First-principles data

tetragonal hafnium oxide (HfO2) in P42/nmc, (100) surface plane, slab thickness = 14.2 Å | HSE06@PBE | ionization potential (IP): 6.88 eV
(110) rock-salt NaBr surface in Fm-3m, slab thickness = 16.7 Å | DFT-r2SCAN | ionization potential (IP): 6.25 eV